Computed values

Formula; Symmetry; Case; Functional; Result
In2Al3As5; I-4m2; pressure: 1 GPa; PBEsol; average volume per atom 24.4 Å³/atom
HfPt2S6; R-3; -; r2SCAN+D3(BJ)-ATM; E_f -0.90 eV/atom
CaMgAgAlS4; I-4; -; PBEsol; calculated energy gap 2.15 eV
BaSr4N2O2; C2/m; -; AM05; calculated energy gap 0.61 eV
Ba4SSe3; Pmmm; -; DD-r2SCANH; calculated minimum direct band gap 3.601 eV
B3 ZnO; -; uniaxial strain ∥ [110]: -2.4%; mBEEF; "energy relative to the unstrained structure 0.802 meV/atom; uniaxial stress σ (positive in tension) -3.394 GPa"
YPd2Ga; Fm-3m; -; LDA; "DOS within ~0.2 eV of E_F 0.492 states/eV per atom; average Fermi velocity 6.675 10⁵ m/s"
Li3TaTe4; P-43m; -; PBEsol; "hole effective mass (harmonic mean over directions) 1.134 mₑ; arithmetic mean of the Voigt and Reuss shear moduli 3.27 GPa; Young's modulus E in the Hill approximation 8.61 GPa; stiffness matrix element C11 20.22 GPa; stiffness matrix element C12 1.52 GPa"